DFT results

Calculations on MeCHO adsorbed on Si(100)-(2×1), with one Cl on each dimer atom (not dissociated, surface concentration 0.85E14 cm-2) with rev-vdW-DF2//r2SCAN+rVV10 (remark: not checked against measurements; at best metastable, as a reacted form is lower in r2SCAN+rVV10) yield an adsorption energy (negative if bound) of -0.19 eV. Calculations on the reaction O-H* + MoO2Cl2 → O-MoO2Cl* + HCl at a full inhibitor layer of (dimethylamino)trimethylsilane (bound by SiMe3(NMe2) + H* → SiC3H9* + C2H7N; 2.5 per nm²) on α-cristobalite SiO₂(101) slab terminated by single silanols at a coverage of 4.9 nm⁻² (1.63 nm² slab cell, gas phase at 10 Pa) with transition-state theory on r2SCAN+rVV10 (remark: not checked against measurements; with estimated vibrations) yield a log₁₀ of the net reaction rate per surface site (s⁻¹) at 250 °C, side reactions ignored of -7.1, a log₁₀ of the net reaction rate per surface site (s⁻¹) at 400 °C, side reactions ignored of -5.9 and a log₁₀ of the net reaction rate per surface site (s⁻¹) at 550 °C, side reactions ignored of -5.2. With scalar-relativistic ωB97M-V, we obtain for an isolated pair of neutral Zr and Te atoms (lowest electronic state found, head-on collision, by centre-of-mass energy) (remark: not checked against measurements) a distance of closest approach r_0 at E = 1000 eV of 0.704 Å and a distance of closest approach r_0 at E = 3000 eV of 0.4995 Å. With r2SCAN ΔSCF on r2SCAN+rVV10 geometries, we obtain for an N atom (bonded to 3 C; one of 2 alike) of intact adsorbed 1,3-dimethylimidazol-2-ylidene on Mo(110)-(2×1) with 0.5 ML of O in threefold hollow sites (adsorbate coverage of 0.89 per nm²) (remark: not checked against measurements) a core-level N 1s binding-energy shift (relative to N bonded to 3 C in gaseous IMe, after adding the adsorbate-free surface's work function) of -0.01 eV, an initial-state part of the N 1s shift (relative to N bonded to 3 C in gaseous IMe, after adding the adsorbate-free surface's work function) of 2.35 eV and a final-state (screening) part of the N 1s shift (relative to N bonded to 3 C in gaseous IMe, after adding the adsorbate-free surface's work function) of -2.36 eV. With r2SCAN+rVV10, we obtain for (Y, Nb) co-doped monoclinic HfO₂ (P21/c) with 6.25% Y and 6.25% Nb on the cation sites (0% biaxial strain relative to the polar phase's (001) plane, lowest-energy orientation for this phase, one Hf₂₈Y₂Nb₂O₆₄ SQS cell) a ρ of 9.689 g/cm3 and an effective polar phonon frequency ω_eff of 341 cm-1. Calculations on a N-on-Ga antisite in wurtzite GaN (charge +1, C3v symmetry, local vibrational mode: the highest of 5, 2-fold degenerate) with HSE06 at r2SCAN's lattice (remark: may lie within the host's longitudinal optical band) yield a mode frequency (harmonic) of 879 cm-1. Calculations on H at the (10-11)[1-210] symmetric tilt grain boundary in hcp Ru (interstitial, 1.52 solute atoms per nm²) with LAK + Landauer transport (remark: the same calculation in r2SCAN missed its lab check on pure metals' clean boundaries; may not be converged) yield a segregation-induced change in GB specific resistance of 0.013 fΩ m², an area-specific resistance of 0.300 fΩ m², an electron reflection coefficient R (mean) of 32.8 % and an areal Landauer conductance of 1.093 ×10¹⁵ S/m². With PBE0-D3(BJ), we obtain for gaseous SePhCl a dipole moment of 3.04 D, an ε_HOMO of -6.58 eV, a computed HOMO-LUMO energy gap of 4.31 eV, a ZPE of 242.2 kJ mol⁻¹, a standard molar entropy at 298 K of 374 J/(mol K) and a wavenumber of the strongest IR-active mode in the harmonic approximation of 768 cm-1. Calculations on an isolated system of one neutral sulfur atom and one neutral iron atom (lowest-energy state found, with respect to the isolated atoms) with scalar-relativistic Hartree-Fock (remark: not checked against measurements) yield a V(r = 0.5 Å) of 828.2 eV, a V(r = 0.6 Å) of 482.2 eV, a V(r = 0.7 Å) of 284.7 eV, a V(r = 0.8 Å) of 165.4 eV, a V(r = 0.9 Å) of 99.93 eV and a V(r = 1 Å) of 63.61 eV. Calculations on the gas-phase reaction InF3(thf) → InF3 + THF (thf: tetrahydrofuran) with PBE0-D3(BJ) yield a r(In-O), leaving ligand, reactant geometry of 2.200 Å, a total Wiberg-Mayer bond index to the leaving ligand of 0.34, a relaxed force constant of the dissociating bond of 109 N/m, a Q_Bader(L), L = leaving ligand, reactant geometry of 0.11 e and an unrelaxed electronic dissociation energy of 145 kJ mol⁻¹. Calculations on an In atom (with a share of the trapped electrons; neighbours O at 2.09, 2.22, 2.25 and 2.26 Å; nearest metal In at 2.68 Å; 2.05 Å from the defect) at an O vacancy (charge 0; the missing O was bonded to 3 In and 1 Ga; nearest metals In at 1.5 Å, In at 2.1 Å, In at 2.4 Å, Ga at 2.8 Å and In at 3.7 Å) in amorphous InGaZnO₄ quenched at 270 K/ps with LAK on r2SCAN geometries (remark: such values missed their lab check, which had only other elements; a learned potential made the glass) yield a ¹¹⁵In nuclear quadrupole coupling constant (C_Q) of -406 MHz and an EFG asymmetry parameter η of 0.39. Calculations on Ge on Si's site in TaSi2 (P6222) with r2SCAN yield a partial charge on germanium from Bader analysis of -0.52 e, a Ge magnetic moment of 0.0 μ_B, a V_rel of 2.4 Å^3, a shortest germanium-silicon distance of 2.59 Å and a shortest germanium-tantalum distance of 2.62 Å.